DFT results

clean Ge(100)-p(2×2) buckled-dimer surface after addition of 12.5 Cl atoms per nm², recoil ejection of GeCl2 from the surface, center-of-mass impulse on GeCl$_{2}$ along the outward normal, with its Ge atom 1.46 Å below the highest atom and 2 Ge-Ge bonds to the substrate, cell area 1.28 nm², T = 0 K | r2SCAN molecular dynamics (remark: this method missed its lab check on differences between elements' cohesive energies; may be off, as the trajectory didn't conserve energy well; the threshold for a recoil of one of its atoms alone could be quite different) | threshold recoil energy: 3.22 eV | ratio of the threshold recoil energy to the frozen-atom removal energy: 1.41
initially bare amorphous HfO2, then modified (O replaced by 2 Br: 0.8 per nm²), recoil ejection of HfBr from the surface, kick along the outward normal to the group HfBr as a whole with ligands that it shared with its neighbours, which has 5 Hf-O and 1 Br-Hf bonds to the surface and whose Hf lies 1.65 Å below the highest atom, 1.19 nm² cell at 0 K | r2SCAN molecular dynamics (remark: not checked against measurements; it probably comes clear as an ion, and the cost of making it neutral is counted; it passes close to another atom; a weaker kick sends it skimming sideways, and might free it in the end; a learned potential made the glass; the threshold for a recoil of one of its atoms alone could be quite different) | threshold recoil energy (at which the Hf leaves as HfBrO2): 20.5 eV